Relaxed structures from a DFT study of Nb on Zn's site in MgZnSe2 (P-4m2)

They can include metastable forms and reference structures, such as a clean host or a free molecule. Learned potentials proposed many of the starting structures, and made any amorphous part.

A periodic cell (Mg12NbSe24Zn11, charge +1, net moment 2 μB), relaxed in DD-RSH-CAM:
48
Lattice="-4.0806 -8.1612 -5.8158 4.0806 -8.1612 5.8158 -8.1612 4.0806 5.8158" pbc="T T T"
Zn -6.197 -6.125 -2.872
Nb -2.041 -6.12 -2.903
Se -2.055 -12.254 -1.509
Se -6.121 -8.165 -1.504
Se -2.044 -8.223 -1.476
Se -6.11 -4.075 -1.51
Se -2.044 -4.017 -1.475
Mg -8.158 -8.165 0.005
Mg -4.126 -8.172 0.042
Mg -8.156 -4.115 -0.033
Mg -4.121 -4.076 0.045
Se -0.058 -14.281 1.474
Se -4.084 -10.214 1.511
Se -0.013 -10.216 1.505
Se -8.149 -6.119 1.505
Se -4.073 -6.124 1.51
Se -0.005 -6.123 1.503
Se -8.101 -2.034 1.479
Se -4.068 -2.027 1.509
Se -0.006 -2.026 1.511
Zn -6.128 -10.203 2.898
Zn -2.053 -10.193 2.908
Zn -10.195 -6.191 2.863
Zn -6.111 -6.125 2.909
Zn -2.035 -6.118 2.913
Zn -2.038 -2.049 2.922
Zn -6.048 -2.034 2.959
Se -6.119 -12.236 4.307
Se -6.116 -8.166 4.302
Se -2.033 -8.162 4.302
Se 2.025 -8.147 4.309
Se -6.118 -4.087 4.309
Se -2.043 -4.083 4.307
Se -6.121 0.014 4.316
Mg -0.009 -8.154 5.818
Mg -8.163 -8.126 5.768
Mg -4.072 -8.114 5.778
Mg -8.119 -4.088 5.847
Mg -4.074 -4.075 5.815
Mg -0.013 -4.079 5.814
Mg -8.122 0.007 5.853
Se -4.08 -6.116 7.322
Se -0.016 -6.116 7.317
Se -4.082 -2.041 7.319
Zn -2.044 -6.114 8.725
Zn -6.126 -6.049 8.679
Zn -6.118 -2.04 8.709
Mg -4.085 -4.116 11.588

A periodic cell (Mg12NbSe24Zn11, net moment 3 μB), relaxed in DD-RSH-CAM:
48
Lattice="-4.0806 -8.1612 -5.8158 4.0806 -8.1612 5.8158 -8.1612 4.0806 5.8158" pbc="T T T"
Zn -6.268 -6.131 -2.876
Se -2.066 -12.258 -1.522
Se -6.13 -8.173 -1.5
Se -2.037 -8.228 -1.474
Se -6.124 -4.08 -1.514
Se -2.015 -4.014 -1.481
Mg -0.036 -12.231 -0.028
Mg -8.146 -8.155 0.03
Mg -4.091 -8.167 0.002
Mg -8.126 -4.065 0.025
Mg -4.077 -4.088 -0.015
Se -0.25 -14.292 1.432
Se -4.101 -10.206 1.513
Se -0.014 -10.208 1.489
Se -8.132 -6.112 1.526
Se -4.077 -6.123 1.499
Se 0 -6.126 1.485
Se -7.981 -2.019 1.521
Se -4.003 -2.044 1.488
Se 0.036 -2.041 1.498
Nb -10.268 -2.041 2.794
Zn -6.122 -10.201 2.936
Zn -2.05 -10.203 2.894
Zn 2.011 -10.17 2.895
Zn -10.185 -6.151 2.906
Zn -6.095 -6.124 2.93
Zn -2.031 -6.116 2.89
Zn -5.983 -2.027 2.942
Zn -1.99 -2.046 2.903
Se -6.109 -8.166 4.348
Se -2.032 -8.158 4.284
Se 2.007 -8.149 4.291
Se -6.087 -4.079 4.319
Se -2.033 -4.084 4.3
Se -6.089 0.013 4.33
Se -6.118 -12.224 4.362
Mg -0.014 -8.157 5.818
Mg 4.034 -8.187 5.79
Mg -4.037 -8.149 5.82
Mg -8.14 -4.081 5.799
Mg -4.057 -4.077 5.825
Mg -0.01 -4.079 5.82
Mg -8.135 -0.004 5.811
Se -4.102 -6.112 7.331
Se -0.099 -6.116 7.321
Se -4.07 -2.041 7.336
Zn -6.128 -2.043 8.706
Zn -2.093 -6.102 8.762

A periodic cell (Mg12NbSe24Zn11, charge -1, net moment 4 μB), relaxed in DD-RSH-CAM:
48
Lattice="-4.0806 -8.1612 -5.8158 4.0806 -8.1612 5.8158 -8.1612 4.0806 5.8158" pbc="T T T"
Zn -1.992 -10.146 -2.813
Zn -6.313 -6.196 -2.824
Se -2.044 -8.026 -1.593
Se -1.927 -12.205 -1.45
Se -6.107 -4.104 -1.518
Se -1.956 -4.006 -1.492
Se -6.125 -8.22 -1.442
Mg -0.042 -8.134 -0.06
Mg -4.02 -4.092 -0.052
Mg -0.079 -0.122 -0.058
Mg -4.001 -12.264 0.001
Mg -4.006 -8.166 -0.03
Mg -8.123 -4.054 0.023
Mg -8.151 -8.162 0.067
Se -0.462 -14.413 1.335
Se -4.087 -10.214 1.492
Se -0.066 -10.16 1.48
Se -8.147 -6.096 1.515
Se -4.039 -6.115 1.478
Se 0.018 -6.138 1.527
Se -7.924 -2.059 1.526
Se -3.977 -2.061 1.494
Se 0.075 -2.072 1.539
Nb -10.386 -1.787 2.452
Zn -6.121 -10.201 2.897
Zn -2.067 -10.186 2.925
Zn 1.969 -10.204 2.872
Zn -2.026 -6.158 2.926
Zn -6.082 -6.083 2.866
Zn -1.965 -2.066 2.914
Zn 2.045 -6.07 2.964
Zn -5.965 -2.041 2.952
Se -6.107 -8.135 4.226
Se 1.962 -8.162 4.273
Se -6.078 -4.09 4.338
Se -1.987 -4.105 4.324
Se -6.08 0.007 4.347
Se -6.125 -12.214 4.358
Se -2.126 -8.168 4.359
Mg -0.05 -8.169 5.823
Mg -4.036 -4.093 5.825
Mg -8.126 -0.023 5.845
Mg -4.222 -8.203 5.919
Mg -7.972 -8.223 5.954
Se -4.117 -6.102 7.342
Se -0.13 -6.129 7.339
Se -4.092 -2.062 7.341
Zn -2.121 -6.104 8.77

A periodic cell (Mg12NbSe24Zn11, charge -2, net moment 5 μB), relaxed in DD-RSH-CAM:
48
Lattice="-4.0806 -8.1612 -5.8158 4.0806 -8.1612 5.8158 -8.1612 4.0806 5.8158" pbc="T T T"
Zn -6.425 -6.089 -2.743
Se -2.006 -8.074 -1.616
Se -2.083 -4.142 -1.61
Se -1.902 -12.244 -1.445
Se -6.142 -8.196 -1.441
Se -6.313 -4.045 -1.387
Mg -3.992 -8.137 -0.075
Mg -4.104 -4.072 -0.102
Mg -0.096 -4.101 -0.05
Mg -3.976 -12.279 0.005
Mg -8.163 -8.138 0.074
Mg -12.083 -3.975 0.152
Mg -8.46 -3.923 0.177
Se -4.072 -10.193 1.449
Se -4.022 -6.093 1.45
Se -0.527 -14.266 1.526
Se -0.059 -10.169 1.522
Se -8.14 -6.077 1.504
Se 0.03 -6.128 1.509
Se -3.9 -2.068 1.493
Se 0.099 -2.075 1.494
Se -7.657 -2 1.53
Nb -10.212 -2.021 2.209
Zn -6.126 -10.204 2.839
Zn -6.07 -6.071 2.827
Zn -2.012 -6.16 2.914
Zn -1.898 -2.038 2.906
Zn -2.09 -10.213 2.956
Zn 1.963 -10.192 2.969
Zn -10.141 -6.115 2.979
Zn 2.05 -6.128 2.986
Zn -5.818 -2.032 3.041
Se -6.18 -12.258 4.192
Se -6.12 -8.131 4.165
Se -1.963 -4.096 4.317
Se -2.127 -8.155 4.355
Se 2.092 -8.164 4.382
Se -6.052 -4.113 4.356
Se -6.107 0.025 4.386
Mg -0.018 -8.188 5.8
Mg -8.193 -4.079 5.768
Mg -4.008 -4.124 5.832
Mg -4.29 -8.269 5.92
Mg -7.923 -8.247 5.983
Se -0.169 -6.157 7.311
Se -4.197 -6.145 7.31
Se -4.115 -2.065 7.303
Zn -2.186 -6.17 8.691

A periodic cell (Mg12NbSe24Zn11, charge -3, net moment 4 μB), relaxed in DD-RSH-CAM:
48
Lattice="-4.0806 -8.1612 -5.8158 4.0806 -8.1612 5.8158 -8.1612 4.0806 5.8158" pbc="T T T"
Zn -6.365 -6.042 -2.773
Se -1.987 -8.045 -1.621
Se -1.9 -12.236 -1.45
Se -6.122 -8.144 -1.431
Se -2.07 -4.2 -1.376
Se -6.322 -4.004 -1.389
Mg -3.971 -8.085 -0.068
Mg -0.067 -16.231 -0.001
Mg -3.969 -12.247 -0.002
Mg -0.028 -8.115 -0.02
Mg -0.041 -4.057 0.029
Mg -4.145 -4.002 -0.04
Mg -8.141 -8.087 0.087
Mg -8.474 -3.847 0.191
Se -4.087 -10.162 1.435
Se -0.444 -14.303 1.528
Se -0.15 -10.128 1.478
Se -4.04 -6.054 1.477
Se 0.036 -6.098 1.547
Se -8.147 -6.015 1.5
Se -7.624 -1.952 1.543
Se -3.9 -1.983 1.523
Se 0.125 -1.994 1.507
Nb -10.158 -1.914 2.298
Zn -6.153 -10.192 2.791
Zn -6.087 -6.042 2.838
Zn -2.016 -6.145 2.929
Zn -1.88 -1.988 2.903
Zn -2.096 -10.151 2.959
Zn -10.127 -6.095 3.004
Zn 2.04 -6.183 3.064
Zn -5.806 -1.974 3.072
Se -6.143 -8.125 4.098
Se -6.204 -12.191 4.233
Se 2.021 -8.263 4.26
Se -1.953 -4.047 4.303
Se -2.169 -8.121 4.387
Se -6.056 -4.075 4.363
Se -6.088 0.088 4.407
Mg 0.022 -8.132 5.741
Mg -3.997 -4.069 5.821
Mg -7.908 -8.238 5.973
Mg -4.377 -8.21 5.962
Se -0.125 -6.119 7.313
Se -4.088 -6.047 7.301
Se -4.152 -2.018 7.29
Zn -6.188 -7.331 7.95
Zn -2.137 -6.096 8.709

A periodic cell (Mg12NbSe24Zn11, charge -2, net moment 1 μB), relaxed in DD-RSH-CAM with forces of up to 0.12 eV/Å left:
48
Lattice="-4.0806 -8.1612 -5.8158 4.0806 -8.1612 5.8158 -8.1612 4.0806 5.8158" pbc="T T T"
Zn -1.988 -10.128 -2.796
Zn -6.232 -6.147 -2.847
Se -2.039 -7.975 -1.613
Se -6.096 -4.054 -1.517
Se -1.909 -12.189 -1.445
Se -6.114 -8.167 -1.43
Se -1.937 -3.993 -1.327
Mg -3.982 -12.241 -0.002
Mg -3.992 -8.12 -0.018
Mg -0.049 -8.048 -0.041
Mg -8.138 -4.022 -0.01
Mg -4.034 -4.026 0.001
Mg -8.159 -8.137 0.059
Mg 0.061 -4.057 0.108
Se -0.357 -14.386 1.342
Se -0.165 -10.058 1.436
Se -4.098 -10.187 1.476
Se -8.168 -6.06 1.491
Se -4.049 -6.076 1.498
Se -7.915 -2.065 1.539
Se -3.982 -1.981 1.523
Se 0.018 -6.093 1.583
Se 0.09 -1.985 1.555
Nb -10.332 -1.718 2.537
Zn -6.157 -10.206 2.831
Zn -6.109 -6.066 2.849
Zn -2.076 -10.107 2.939
Zn -1.954 -2.017 2.915
Zn -2.035 -6.153 2.965
Zn -5.966 -2.018 2.976
Zn 2.034 -6.134 3.069
Se -6.136 -8.137 4.138
Se 1.933 -8.261 4.184
Se -6.139 -12.18 4.348
Se -6.09 -4.078 4.341
Se -1.978 -4.057 4.32
Se -2.187 -8.137 4.422
Se -6.092 0.04 4.353
Mg 3.911 -8.25 5.678
Mg 0.001 -8.121 5.755
Mg -4.034 -4.059 5.817
Mg -7.927 -8.162 5.964
Mg -4.367 -8.185 5.985
Se -0.06 -6.108 7.343
Se -4.016 -6.031 7.319
Se -4.145 -2.03 7.321
Zn -6.19 -7.182 7.949
Zn -2.072 -6.072 8.757

A periodic cell (Mg12NbSe24Zn11, charge -2, net moment 3 μB), relaxed in HSE06:
48
Lattice="-4.0806 -8.1612 -5.8158 4.0806 -8.1612 5.8158 -8.1612 4.0806 5.8158" pbc="T T T"
Zn -6.237 -6.143 -2.853
Zn -1.992 -10.131 -2.797
Se -2.045 -7.988 -1.626
Se -1.915 -12.192 -1.467
Se -6.106 -8.165 -1.454
Se -6.094 -4.055 -1.533
Se -1.92 -3.997 -1.33
Mg -0.054 -8.046 -0.051
Mg -3.983 -12.238 -0.004
Mg -3.991 -8.13 -0.017
Mg -8.133 -4.022 0.003
Mg -4.029 -4.031 -0.002
Mg -8.142 -8.135 0.064
Se -0.383 -14.39 1.323
Se -4.108 -10.19 1.499
Se -0.171 -10.053 1.453
Se -8.159 -6.06 1.517
Se -4.05 -6.082 1.514
Se -3.978 -1.983 1.528
Se 0.019 -6.098 1.594
Se -7.921 -2.059 1.555
Se 0.091 -1.981 1.563
Nb -10.358 -1.701 2.52
Zn -6.159 -10.201 2.846
Zn -2.083 -10.102 2.938
Zn -6.101 -6.07 2.865
Zn -1.951 -2.021 2.91
Zn -2.035 -6.151 2.961
Zn -5.961 -2.011 2.965
Zn 2.032 -6.14 3.072
Se -6.135 -8.137 4.149
Se 1.933 -8.27 4.158
Se -6.132 -12.181 4.339
Se -6.086 -4.07 4.328
Se -1.981 -4.057 4.307
Se -6.077 0.042 4.341
Se -2.184 -8.132 4.407
Mg 3.91 -8.258 5.666
Mg 0.01 -8.117 5.751
Mg -4.032 -4.06 5.825
Mg -8.076 0.022 5.932
Mg -7.945 -8.15 5.969
Mg -4.35 -8.173 5.987
Se -4.033 -6.033 7.35
Se -4.141 -2.029 7.343
Se -0.068 -6.106 7.355
Zn -6.202 -7.202 7.937
Zn -2.072 -6.069 8.759
